Within DFT (r2SCAN), Ag₂CdZn₃Ga₂S₈ in P1 is found to have a D_calc of 4.50 g/cm3, an E_hull (compound itself excluded from the hull) of 8 meV per atom and a cohesive energy of the solid of 3.31 eV per atom.
Within DFT (r2SCAN), BaCu₃Se₃ in Immm is found to have a D_calc of 5.94 g/cm3, an E_hull (compound itself excluded from the hull) of 19 meV per atom, a cohesive energy of the solid of 3.85 eV per atom and a density of states at the Fermi level of 0.52 per eV per atom.
Within r²SCAN+rVV10, Nb₄SiSb₂ in I4/mcm is found to have a D_calc of 8.03 g/cm3, an E_hull (compound itself excluded from the hull) of -23 meV per atom, a cohesive energy of the solid of 5.90 eV per atom and a density of states at the Fermi level of 0.59 per eV per atom.
K2Cu9CdV6O26 in Pm was studied in r²SCAN+U, where its D_calc equals 4.56 g/cm3.
Within DFT (r2SCAN), Ge₅Se₆ in C2/m is found to have a D_calc of 5.54 g/cm3, an E_hull (compound itself excluded from the hull) of 113 meV per atom, a cohesive energy of the solid of 3.29 eV per atom and a density of states at the Fermi level of 0.38 per eV per atom.
Within r²SCAN+U, CaAu₂O₄ in I4₁/a is found to have a D_calc of 9.09 g/cm3 and an E_hull (compound itself excluded from the hull) of -215 meV per atom.
HoFe2Al in P63/mmc was studied in DFT (r2SCAN), where its D_calc equals 7.78 g/cm3, its E_hull (compound itself excluded from the hull) equals 36 meV per atom and its density of states at the Fermi level equals 0.76 per eV per atom.
LiNbO3-type zinc metatitanate was studied in DFT (r2SCAN), where its D_calc equals 5.22 g/cm3, its E_hull (compound itself excluded from the hull) equals 35 meV per atom and its cohesive energy of the solid equals 5.56 eV per atom. Experiment gives ZnTiO3 (R-3) a density of 5.12 g/cm³ (298 K).